Simulation summary

MoZr<sub>5</sub>N<sub>5</sub> [C2/m, #12]; r2SCAN meta-GGA; mean distance from the Mo site to its 6 nearest neighbours 2.291 Å